DFT results

Crystal	System	Theory	Remark	Result
β-Si₃N₄	substitutional Ba on the Si site	HSE06 hybrid DFT	the host's gap may be too narrow	E(1−/2−) - E_VBM 2.23 eV; E_CBM - E(1−/2−) 3.54 eV
reaction Me-amd* → CH3NC(CH3)NCH2* + H* on Ru(0001)	Me-amd: N,N'-dimethylacetamidinate	rev-vdW-DF2	-	C-H bond length in the transition state (breaking bond) 1.50 Å; rigid-slab imaginary frequency at the first-order saddle point, given as a positive number 919 cm^-1; Q_ads^TS (Bader, net) -0.46 e; change in forward activation energy on including zero-point energy -0.16 eV